formula  system  theory  remark  principal ¹⁷⁷Hf hyperfine value (smallest in size) [MHz]  principal ¹⁷⁷Hf hyperfine value (middle in size) [MHz]  principal ¹⁷⁷Hf hyperfine value (largest in size) [MHz]
m-HfO2  Zr_Hf–v_O, charge -1, spin 1/2, on the O site with 4 Hf at a mean 2.20 Å, about C1 symmetry, nucleus: Hf with 6 O at 2.02 to 2.28 Å, 3.28 Å from the atom with the most spin  HSE06  hardly checked against measurements for such a metal; the orbital term is left out, and may be large; the isotropic part lacks core polarization  -0.04  -4.88  -10.3